{"formula": "NaAg3Si2O6", "sg": "Pca21, orthorhombic", "case": "temperature: 300", "xc": "Boltzmann equation in PET-MAD, on a structure that the potential relaxed and DFT didn't", "off-diagonal share of the lattice thermal conductivity at room temperature in an MLIP-based BTE calculation [%]": 51.87, "relative weight of the four-phonon channel in the scattering of phonons that carry heat, from MLIP-based Boltzmann transport at room temperature [%]": 13.2, "Λ50 at room temperature (phonon BTE, MLIP) [nm]": 1.5, "κL along a at room temperature (MLIP, BTE) [W m⁻¹ K⁻¹]": 0.77, "κph,b (300 K, MLIP + BTE) [W m⁻¹ K⁻¹]": 1.45, "lattice thermal conductivity along [001] at room temperature obtained by solving the BTE with MLIP force constants [W m⁻¹ K⁻¹]": 0.71}
{"formula": "Ba4ZnGa12Sn4P6", "sg": "I-43m, cubic", "case": "(110) facet", "xc": "r2SCAN", "remark": "perhaps lowered by a distortion", "γ_surf [J/m^2]": 0.74}